r²SCAN gives a neutral Au vacancy in CaAuAs (P31m) (27-atom cell, from the pure elements) a defect formation energy of 0.38 eV.
GGA-PBEsol predicts that NbNi2Sn (Fm-3m) has a formation energy of -0.24 eV atom⁻¹.
GGA-PBEsol gives NiPd2(001) (I4/mmm) (film thickness 16.3 Å) a mean nearest-neighbour (NN) spacing of 2.561 Å, an extent of the slab's atomic coordinates along the surface normal of 14.26 Å and a shortest nearest-neighbor distance of 2.547 Å.
HSE gives Zn3Au2Ni(110) (P4/mmm) (film thickness 8.5 Å) a theoretical band gap of 0.00 eV.
r2SCAN+SOC gives PdHfAs(10-10) (P-62m) (film thickness 23.0 Å) (remark: doubtful: it includes the strain energy of another functional's geometry) a surface energy σ of 1.56 J/m^2.
r²SCAN predicts that a (010) film of Pd6Cu5Ge (about 13 Å thick (on the ordered crystal's own axes), with Ag for the outermost Cu) (remark: doubtful) has a N(E) within ~0.2 eV of EF of 0.241 states/eV per atom.
HSE12 gives BaCa3Ag4Se2Te2F4 (I4mm) (remark: doubtful: it includes the strain energy of another functional's geometry) an energy of mixing ΔE_mix (reference states: Ba2Ag2SeTeF2 and Ca2Ag2SeTeF2, both in space group P4mm) of 8.466 meV per atom.
GGA-PBEsol predicts that Zn substituting for Mo in scheelite-type CaMoO4 (I41/a) (1 in 4) (remark: doubtful: it relaxed to a cell whose proportions differ from the given one's by over 8%) has a cell spin magnetic moment of 4 μB and a largest single-site spin moment (m_max) of 0.650 μB.
r²SCAN gives Pt22Al2Rh3 (P1) (distant dopant pair) (remark: doubtful: the reference from which the result counts may be unsound) an E(pair) − E(isolated defects) of 0.281 eV.
MS-B86bl gives Rb3K2AgSb2 (R-3m) (remark: doubtful: it includes the strain energy of another functional's geometry) a formation energy of -0.38 eV atom⁻¹.
HSE gives AgIrLa2 (R-3m) (remark: doubtful) a N(E) within ~0.2 eV of EF of 0.313 states/eV per atom.
r²SCAN predicts that a neutral nitrogen-site vacancy (next to 2 Co) in NiCoCa2N2 (Pmmm) (supercell size: 24 atoms, reference: pure elements) has a defect formation energy of 2.93 eV.